Computed values

ScGaAl2O6 (space group No. 146) by MACE-MPA-0 (machine-learned potential) → compression modulus 200 GPa